Calculated properties

L12 Pd3Au (Pm-3m) | EAM (force field) | Hill-averaged shear modulus GH: 41.51 GPa | aggregate Young's modulus Y (VRH): 115.7 GPa | mixing energy relative to Au and Pd in the Fm-3m structure: -29.40 meV/atom
TaTi3Si4 (Pmmm), neutral N interstitial, 32-atom cell, from the pure elements | PET-MAD-S 1.6 (machine-learned potential) | E_f: 0.3 eV
ordered PbS0.5Se0.5 (No. 156), (11-20)-oriented surface, 6.3 Å thick film | DFT (PBEsol) | mean nearest-neighbour distance: 2.680 Å | slab thickness between the outermost nuclei: 4.209 Å | smallest interatomic separation: 2.519 Å
CdSnSb2, (11-20) film, about 7 Å thick (on the ordered crystal's own axes), with As for the outermost Sb | DFT (PBE) | vacuum work function: 4.8 eV
Ta2Se5 (Pmmn), sheet, 1 layer | r²SCAN+rVV10 | conduction band minimum below the vacuum level: 5.4 eV
matlockite (PbFCl), (100)-oriented surface, 4.1 Å thick film | DFT (PBEsol) | mean nearest-neighbour distance: 2.478 Å | slab thickness between the outermost nuclei: 2.538 Å | smallest interatomic separation: 2.307 Å
half-Heusler NiScSb (No. 216), (110)-oriented surface, 6.4 Å thick film | DFT (r2SCAN) | surface energy per unit area: 1.5 J/m²
ZrN, (10-10)-oriented slab, ≈8 Å thick, Zr → Hf substitution at the outermost Zr sites | DFT (LDA) | vacuum work function: 3.9 eV